Computed values

formula	space group	theory	reflectance (450 nm) [%]	reflectance (550 nm) [%]	reflectance (633 nm) [%]	reflectance (650 nm) [%]
tetragonal LaZrTiIr$_{2}$	I-4m2	r²SCAN	43	48	54	55
TiPtZnAl	F-43m	r²SCAN	38	47	52	53
orthorhombic NiSi$_{2}$	Cmce	r²SCAN	49	47	48	49
hexagonal RhB	P6$_{3}$/mmc	r²SCAN	44	42	42	43
Rh4Ir2Pd	R-3m	r²SCAN	76	81	81	81
Mg5Ga2	C2/c	r²SCAN	76	75	72	72
hexagonal Laves phase FeBe$_{2}$	-	r²SCAN	54	56	57	58
HfZrS	P3m1	r²SCAN	45	50	47	48
rhombohedral Ca$_{3}$TiNb$_{3}$N$_{8}$	R-3m	r²SCAN	36	33	30	29
cubic Lu$_{2}$RuRh	Fm-3m	r²SCAN	35	40	56	58
monoclinic NbPt$_{7}$	C2/m	r²SCAN	67	67	69	69
Sr2Cu12Zn5	R-3m	r²SCAN	63	72	81	82
tetragonal In$_{7}$Bi	I4/mmm	r²SCAN	86	86	87	86
rhombohedral Sr$_{2}$Pt$_{6}$GaB	R-3m	r²SCAN	54	57	59	60
cubic Ta$_{3}$Rh	Pm-3n	r²SCAN	69	64	65	64
orthorhombic YCuGa$_{2}$	Cmcm	r²SCAN	44	46	48	50
Ir2AuB2	I4/mmm	r²SCAN	58	61	63	63
tetragonal BaRu$_{4}$Ge$_{4}$	I4/m	r²SCAN	46	47	51	52
CaPd6Al12	R-3m	r²SCAN	59	61	59	60
orthorhombic Pd$_{2}$PtGe$_{2}$	Cmc2$_{1}$	r²SCAN	48	55	58	59
DyNi3Al9	R32, rhombohedral	r²SCAN	55	51	49	50
tetragonal LaRh$_{2}$Sn$_{2}$	I4/mmm	r²SCAN	39	49	46	46
monoclinic VRu$_{2}$Rh$_{8}$	C2/m	r²SCAN	78	79	79	79
monoclinic Pd$_{2}$CuAu$_{4}$	C2/m	r²SCAN	51	57	61	62